Calculated properties

Compound & System & Method & Remark & Result \\
\hline
Ga2O3 in the amorphous phase & O atom (bonded to 3 Ga at 1.85 to 1.95 Å), sample 8, generated by quenching, no defect introduced & r2SCAN with semicore states & such values missed their lab check; a learned potential made the glass & C_Q(¹⁷O) 5.01 MHz \\
amorphous In-Ga-Zn-O (In:Ga:Zn = 2:3:1) & O atom (bonded to 2 In and 2 Ga; 3.45 Å from the defect) at interstitial H (charge +1; as a hydroxyl; nearest metals Ga at 2.5 Å, In at 2.6 Å, Ga at 2.7 Å, In at 2.9 Å and Ga at 2.9 Å) & HSE06 on r2SCAN geometries & such values missed their lab check; a learned potential made the glass & C_Q(¹⁷O) 2.47 MHz \\
InGaZnO4 in the amorphous phase & O atom (bonded to 1 In, 1 Ga and 2 Zn; 3.69 Å from the defect) at interstitial H (charge +1; as a hydroxyl; nearest metals Ga at 2.5 Å, Ga at 2.5 Å, In at 2.8 Å, In at 2.8 Å and Ga at 3.2 Å) & LAK on r2SCAN geometries & such values missed their lab check; a learned potential made the glass; includes a lasting rearrangement of the glass & C_Q(¹⁷O) 1.93 MHz \\
a-In-Zn-O (cation ratio In:Zn = 1:3) & O atom (bonded to 2 In and 2 Zn at 1.96 to 2.16 Å), sample 7, generated by quenching, no defect introduced & r2SCAN with semicore states & such values missed their lab check; a learned potential made the glass & C_Q(¹⁷O) 1.77 MHz \\
amorphous In-Ga-Zn oxide (In:Ga:Zn = 5:1:3) & O atom (bonded to 1 In, 1 Ga and 1 Zn at 1.84 to 2.33 Å), defect-free, quenched sample 5 & r2SCAN with semicore states & such values missed their lab check; a learned potential made the glass & C_Q(¹⁷O) 3.90 MHz \\
amorphous In-Zn oxide (In:Zn = 1:2) & O atom (bonded to 1 In and 3 Zn; 3.27 Å from the defect) at an O vacancy (charge 0; the missing O was bonded to 1 In and 2 Zn; nearest metals Zn at 1.6 Å, Zn at 1.6 Å, In at 1.9 Å, Zn at 3.3 Å and Zn at 3.4 Å) & HSE06 on r2SCAN geometries & such values missed their lab check; a learned potential made the glass & C_Q(¹⁷O) -2.31 MHz \\
amorphous Ga-Zn oxide (Ga:Zn = 1:2) & O atom (bonded to 2 Ga and 1 Zn; 3.79 Å from the defect) at interstitial H (charge +1; as a hydroxyl; nearest metals Zn at 2.3 Å, Zn at 2.4 Å, Ga at 2.6 Å, Zn at 2.7 Å and Zn at 3.1 Å) & r2SCAN & such values missed their lab check; a learned potential made the glass; includes a lasting rearrangement of the glass & C_Q(¹⁷O) 3.81 MHz; ηQ 0.32 \\
amorphous In-Ga-Zn oxide (In:Ga:Zn = 1:4:1) & O atom (bonded to 1 In and 2 Ga; 3.26 Å from the defect) at interstitial H (charge -1; as a hydroxyl; nearest metals Ga at 2.4 Å, Zn at 2.4 Å, Ga at 2.5 Å, Ga at 2.5 Å and In at 2.8 Å) & r2SCAN & such values missed their lab check; a learned potential made the glass; metals trap two of the electrons, and in HSE06 such forms are almost never as stable as charge +1 & C_Q(¹⁷O) 4.32 MHz; ηQ 0.63 \\
a-In-Ga-O (cation ratio In:Ga = 3:1) & O atom (bonded to 4 In; 3.83 Å from the defect) at interstitial H (charge +1; as a hydroxyl; nearest metals In at 2.7 Å, In at 2.7 Å, In at 2.8 Å, Ga at 3.1 Å and In at 3.5 Å) & HSE06 on r2SCAN geometries & such values missed their lab check; a learned potential made the glass & C_Q(¹⁷O) 3.40 MHz \\
a-In-Ga-O (cation ratio In:Ga = 1:5) & O atom (bonded to 1 In and 3 Ga; 2.98 Å from the defect) at an O vacancy with two H 4.0 and 5.8 Å away (charge +2; as one H on metal and a hydroxyl; the missing O was bonded to 3 Ga; the metals nearest to the vacant site are Ga at 2.1 Å, Ga at 2.2 Å, Ga at 2.6 Å, Ga at 2.8 Å and Ga at 3.0 Å) & LAK on r2SCAN geometries & such values missed their lab check; a learned potential made the glass; includes a lasting rearrangement of the glass & C_Q(¹⁷O) 3.01 MHz \\
amorphous In-Ga-Zn-O (In:Ga:Zn = 2:1:3) & O atom (bonded to 1 In, 1 Ga and 2 Zn; to 1 Ga and 3 Zn without the defect; 3.75 Å from the defect) at an O vacancy (charge +2; the missing O was bonded to 2 In and 1 Zn; nearest metals Zn at 2.1 Å, In at 2.4 Å, In at 2.8 Å, Zn at 3.1 Å and Zn at 3.1 Å) & HSE06 on r2SCAN geometries & such values missed their lab check; a learned potential made the glass; includes a lasting rearrangement of the glass & C_Q(¹⁷O) -1.02 MHz \\
amorphous Ga-Zn oxide (Ga:Zn = 1:1) & O atom (bonded to 2 Ga and 1 Zn; 3.06 Å from the defect) at an O vacancy (charge 0; the missing O was bonded to 2 Ga and 1 Zn; nearest metals Ga at 1.5 Å, Ga at 1.6 Å, Zn at 2.3 Å, Zn at 3.3 Å and Ga at 3.6 Å) & LAK on r2SCAN geometries & such values missed their lab check; a learned potential made the glass & C_Q(¹⁷O) 3.99 MHz \\
amorphous In-Ga-Zn oxide (In:Ga:Zn = 1:1:2) & O atom (bonded to 1 Ga and 3 Zn; 3.26 Å from the defect) at an O vacancy (charge +2; the missing O was bonded to 4 Zn; nearest metals Zn at 2.2 Å, Zn at 2.5 Å, Zn at 2.6 Å, Ga at 3.3 Å and Ga at 3.6 Å) & HSE06 on r2SCAN geometries & such values missed their lab check; a learned potential made the glass & C_Q(¹⁷O) 2.99 MHz \\
amorphous In-Ga-Zn-O (In:Ga:Zn = 5:1:6) & O atom (bonded to 2 In and 2 Zn at 2.05 to 2.24 Å), sample 7, generated by quenching, no defect introduced & LAK on r2SCAN geometries & such values missed their lab check; a learned potential made the glass & C_Q(¹⁷O) 4.61 MHz \\
a-Ga-Zn-O (cation ratio Ga:Zn = 5:1) & O atom (bonded to 2 Ga and 1 Zn at 1.85 to 1.95 Å), sample 6, generated by quenching, no defect introduced & LAK on r2SCAN geometries & such values missed their lab check; a learned potential made the glass & C_Q(¹⁷O) 5.34 MHz \\
amorphous In-Ga-Zn-O (In:Ga:Zn = 4:1:1) & O atom (bonded to 2 In and 2 Zn; to 2 In and 1 Zn without the defect; 2.90 Å from the defect) at an O vacancy holding two H (charge +2; as one H on metal and a hydroxyl; the missing O was bonded to 3 In and 1 Zn; nearest metals In at 2.1 Å, In at 2.3 Å, Zn at 2.3 Å, In at 2.6 Å and Ga at 3.3 Å) & r2SCAN & such values missed their lab check; a learned potential made the glass; the sign means little, as η is near 1 & C_Q(¹⁷O) 2.22 MHz; ηQ 0.98 \\